Simulation summary

We ran HSE06 on tetragonal AuCuCs2I6 [I4/mmm] and found that its calculated direct gap Eg^dir is 1.10 eV.
We ran HSE06 on monoclinic CuCoO4H2 [Pm] and found that its Heyd–Scuseria–Ernzerhof (HSE06) energy gap Eg is 2.07 eV.
When orthorhombic CsSbTeO6 [Imma] is calculated with PET-OMAD, Reuss's bound at 300 K (on a structure that the potential relaxed and DFT didn't), the MLIP-predicted bulk modulus (Reuss average) at 300 K is 104 GPa.
When orthorhombic MgCuO2 [Cmme] is calculated with r²SCAN, the magnetic moment per atom is 0.0 Bohr magnetons per atom.
When MnB [I41/amd] is calculated with PBE, the bulk modulus K is 247 GPa.
When tetragonal FeLiSe2 [I-42d] is calculated with r²SCAN linear response, mean field, the T_N^MFA (linear response) is 1307 K.
We ran r²SCAN+rVV10 on monoclinic TaFeKN3 [Cc] and found that its crystallographic density Dx is 5.88 g cm⁻³, its E_hull (compound itself excluded from the hull) is 85 meV/atom and its cohesive energy per atom is 5.50 eV atom⁻¹.
In experiments on SrHPO4 (phase not stated), the density is 3.544 g/cm³ (288 K). When triclinic strontium hydrogen phosphate [P1] is calculated with r²SCAN+rVV10, the crystallographic density Dx is 3.62 g cm⁻³, the E_hull (compound itself excluded from the hull) is 5 meV/atom and the cohesive energy per atom is 5.40 eV atom⁻¹.